Calculated properties

compound, space group, functional, ΔE_f [eV per atom]
intermetallic NiCuAl2, "P4/mmm, no. 123", DFT-r2SCAN, -0.46
SrCaH2Br2, "P4mm, no. 99", DFT-r2SCAN, -1.55
intermetallic PaRe2, "I41/amd, no. 141", DFT-r2SCAN, -0.18
Mg2AlB6 (magnesium aluminum boride), "P6/mmm, no. 191", DFT-r2SCAN, -0.18
PbGe2Se2S, "Cc, no. 9", r2SCAN+rVV10, -0.36
Si(PO4)(OH), "C2/c, no. 15", r2SCAN+rVV10, -2.38
Cu2TeSe, "P4mm, no. 99", r2SCAN+rVV10, -0.11
hafnium dodecaboride, "Fm-3m, no. 225", DFT-PBEsol, -0.20